scandium(III) telluride [Fddd], biaxially strained by +0.5% in the (100) plane | HSE06 | distance from tellurium to the furthest atom in its first coordination sphere 2.962 Å | out-of-plane strain normal to (100) -0.317 %
Ga₂SeTe₂ [Imm2], uniaxial strain ε = +1.5% along [100] | HSE06 | distance from tellurium to the furthest atom in its first coordination sphere 2.681 Å | mean ε_trans -0.285 %